DFT results

DFT (LDA) predicts that a two-dimensional (2D) nanosheet of SnSSe has a directionally averaged hole effective mass (harmonic mean) of 0.379 m0. hybrid DFT (HSE06) predicts that the (010) surface plane of ordered Sn0.5Si0.5O2 [P21/c, No. 14] (film thickness 6.8 Å) has a theoretical E_gap of 3.77 eV. DFT-PBE predicts that the (001) surface plane of CoMnLi2As2 [P-4m2, No. 115] (film thickness 12.5 Å) (remark: doubtful) has a work function φ of 2.85 eV. DFT-PBE gives the (100) surface of B19 MoIr [Pmma] (6.7 Å film) a mean NN distance of 2.660 Å, a film thickness (nucleus to nucleus) of 4.331 Å and a minimum atomic pair distance r_min of 2.654 Å.